First-principles data

Mg2Cr(PO4)2 (P-1, triclinic) by r2SCAN+U => mean atomic volume 12.4 Å³/atom